Calculated properties

crystal & space group & theory & Young's modulus [GPa] & rigidity modulus [GPa] & bulk modulus (K) [GPa] \\
\hline
MgZn2Se3 & Cmc21 & hybrid DFT (HSE06) & 61.9 & 23 & 57 \\